Computed values

With r²SCAN, we obtain for Rb-site Ba in RbICl [P-1, triclinic] (1 in 10) a total magnetization of the cell of 1 μB and a highest spin moment of any atom of 0.421 μB. Calculations on Ge-site Fe (site 1 of 2) in GeS2 [Fdd2, orthorhombic] (1 in 12) with r²SCAN (remark: doubtful: it relaxed to a cell whose proportions differ from the given one's by over 8%) yield a total magnetization of the cell of 4 μB and a highest spin moment of any atom of 3.230 μB.